Computed values

## clean monoclinic HfO<sub>2</sub>(-111) slab, surface Hf atom (bonded to 6 O, and to N of the adsorbate; 1.4 Å below the adsorbate-free surface's top heavy atom) beside intact adsorbed trisilylamine, adsorbed at an areal density of 0.76/nm²
HSE06 ΔSCF on r2SCAN+rVV10 geometries results
remark: its lab check passed, but had no case like this; at best metastable, as a reacted form is lower; less sure for a transition metal in a compound
Hf 4f7/2 core-level shift with respect to the substrate line: 0.02 eV

## p(2×1)-O/W(110) (0.5 ML, threefold hollow), Hf atom (in Cl3Hf; bonded to 3 Cl, and to 2 O and W of the surface) of the adsorbed product of the step HfCl4 → HfCl3* + Cl*, adsorbed at an areal density of 0.88/nm²
r2SCAN ΔSCF on r2SCAN+rVV10 geometries results
remark: not checked against measurements; the product may have lower forms; less sure for a transition metal in a compound
Hf 4f7/2 BE shift from Hf with 4 bonded Cl neighbors in HfCl<sub>4</sub> vapor (WF of the adsorbate-free surface added): -2.79 eV
initial-state Hf 4f7/2 binding energy shift (vs. Hf bound to 4 Cl in gaseous HfCl<sub>4</sub>, work function of the adsorbate-free surface added): -0.20 eV
final-state (FS) term of the Hf 4f7/2 CLS (ref. Hf bound to 4 Cl in HfCl<sub>4</sub> gas, adsorbate-free surface WF added): -2.59 eV

## Si<sub>3</sub>N<sub>4</sub>(0001) (β phase, NH<sub>2</sub>: 6.0 nm⁻², NH: 6.0 nm⁻²), Hf atom (in a molecule with no bond to the surface; bonded to O and 11 C) of intact adsorbed Hf(MeCp)2Me(OMe), adsorbed at an areal density of 0.67/nm²
HSE06 ΔSCF on r2SCAN+rVV10 geometries results
remark: not checked against measurements; less sure for a transition metal in a compound
core-level Hf 4f7/2 binding-energy shift (relative to Hf bonded to O and 11 C in gaseous Hf(MeCp)2Me(OMe)): -0.97 eV

## Cl–Si(100)(2×1) with one Si–Cl bond per dimer atom, Hf atom (in C13H17HfO; bonded to O and 10 C, and to Cl of the surface) of reacted Hf(MeCp)2Me(OMe) (split into C13H17ClHfO (with Cl from the slab, with no bond to the surface) and CH3 (on Si)), adsorbed at an areal density of 0.42/nm²
HSE06 ΔSCF on r2SCAN+rVV10 geometries results
remark: not checked against measurements; other products may be lower; less sure for a transition metal in a compound
core-level Hf 4f7/2 binding-energy shift (relative to Hf bonded to O and 11 C in gaseous Hf(MeCp)2Me(OMe)): 0.20 eV